Simulation summary

Hf6MoFe5 (#65); r2SCAN+SOC; magnetocrystalline anisotropy energy 0.041 meV per magnetic atom
RhPt4 (R-3m); r2SCAN+SOC; magnetocrystalline anisotropy energy 2.9 meV per magnetic atom
La2FeAgC (#123); r2SCAN+SOC; magnetocrystalline anisotropy energy -0.15 meV per magnetic atom
K4MnCl6 (#229); r2SCAN+SOC; magnetocrystalline anisotropy energy 0.0018 meV per magnetic atom
Fe2NiAl4 (I4/mmm); r2SCAN+SOC; magnetocrystalline anisotropy energy -0.027 meV per magnetic atom
SrSnVF6 (#163); r2SCAN+SOC; magnetocrystalline anisotropy energy 0.0081 meV per magnetic atom
CoMn2Te4 (#12); r2SCAN+SOC; magnetocrystalline anisotropy energy 1.8 meV per magnetic atom
Hf6FeSi2 (#189); r2SCAN+SOC; magnetocrystalline anisotropy energy 1.1 meV per magnetic atom
Zr3FeN (#63); r2SCAN+SOC; magnetocrystalline anisotropy energy 0.29 meV per magnetic atom
CrGeON (#123); r2SCAN+SOC; magnetocrystalline anisotropy energy -0.19 meV per magnetic atom
RhPdPt2 (#123); r2SCAN+SOC; magnetocrystalline anisotropy energy 2.6 meV per magnetic atom; magnetic anisotropy field HK 39 T; magnetic hardness parameter √(K/(μ₀M_s²)) 6.56; upper limit of the energy product 41 kJ/m³
Cr2MnIrN (#25); r2SCAN+SOC; magnetocrystalline anisotropy energy 1.9 meV per magnetic atom